Task: estimate the HSE06 hybrid DFT result for Ga-on-Si substitution near the Si3N4/polar Al0.25Ga0.75N interfaces (4.0 Å into the amorphous Si3N4 from interface 1, the metal face, (0001), of Al0.25Ga0.75N against Si3N4, at a site bonded to 4 N) (remark: one site in one model; the glass itself may hold the carrier; its rebonding leaves an atom further out short of a bond; involves a charge at which the stack's own anions bond to each other; this method missed its lab check).
Answer: ε(+1/-1) − E_VBM, Al0.25Ga0.75N 0.99 eV, distance below the Al0.25Ga0.75N CBM of the Fermi level at which charge states +1 and -1 have equal formation energy 2.73 eV, defect level (+1/-1) above EV of a-Si3N4 0.41 eV and conduction band minimum of amorphous Si3N4 minus the (+1/-1) charge transition level 4.03 eV

Q: What does HSE06 hybrid DFT give for V_N near the Al2O3/Al0.25Ga0.75N(0001) interface (6.1 Å into the Al0.25Ga0.75N from interface 2, the N face, (000-1), of Al0.25Ga0.75N against Al2O3, at a site bonded to 4 Ga) (remark: one site in one model; a metastable level; not converged with the cell's size; this method missed its lab check)?
A: The ε(+3/+2) − E_VBM, Al0.25Ga0.75N is 0.99 eV, the distance below the Al0.25Ga0.75N CBM of the Fermi level at which charge states +3 and +2 have equal formation energy is 2.72 eV, the defect level (+3/+2) above EV of a-Al2O3 is 2.04 eV and the conduction band minimum of amorphous Al2O3 minus the (+3/+2) charge transition level is 3.39 eV.

Q: What does r2SCAN meta-GGA give for V_Ga near the interface of SiO2 on the polar faces of Al0.25Ga0.75N (3.2 Å into the Al0.25Ga0.75N from interface 1, the metal face, (0001), of Al0.25Ga0.75N against SiO2, at a site bonded to 4 N) (remark: one site in one model; a broken-symmetry spin state; the same calculation in HSE06 missed its lab check)?
A: The ε(+1/0) − E_VBM, Al0.25Ga0.75N is 0.31 eV.